Computed values

r²SCAN gives La3Mg7Cu4 in C2/m a nearest-neighbour bond length d(Mg–Cu) of 2.63 angstrom and a nearest-neighbour bond length d(La–Cu) of 3.13 angstrom.